First-principles data

Compound	Space group	Theory	Upper limit of the phonon spectrum [1/cm]	Phonon band centre [1/cm]	θ_D (from mean phonon frequency) [K]	Largest frequency gap in the phonon band structure [1/cm]	Zero-point energy (ZPE) [meV per atom]	Specific heat capacity at constant volume c_V (T = 298 K) [J/(g K)]
CuPr2BaO5	P4/mbm	r2SCAN	643	265	508	0	49.3	0.340